Simulation summary

formula  space group  theory  result
orthorhombic Fe3CoNi3  No. 44  PET-OMat-S (machine-learned potential)  atomic volume 11.2 A^3/atom
hexagonal close-packed Sn  -  LAK  N(E) within ~0.2 eV of EF 0.518 states/eV per atom; average Fermi velocity 12.38 10⁵ m/s; ΔE vs. the cubic diamond phase 445.2 meV atom⁻¹
tetragonal BaNiS2  No. 129  GGA-PBEsol  N(E) within ~0.2 eV of EF 0.490 states/eV per atom
Li6CdO4  P42/nmc  GGA-PBE  B0 79 GPa